compound, symmetry, system, theory, remark, upper cutoff frequency for 50% of the cumulative phonon thermal conductivity [THz], phonon MFP at 50% thermal conductivity accumulation [nm]
3C-SiC, F-43m, "interstitial Cr, charge +1, 5 unpaired electrons, no free-carrier scattering, 1e20 defects/cm³, 300 K, relaxation-time approximation", PBEsol (partly with r2SCAN force constants) + T-matrix and Boltzmann transport, the same calculation in r2SCAN missed its lab check on dopants that give free carriers; the defect's scattering is probably a little low; leaves out scattering by the defect's spin or reorientation; may not be converged in the phonon mesh, 2.6, 1400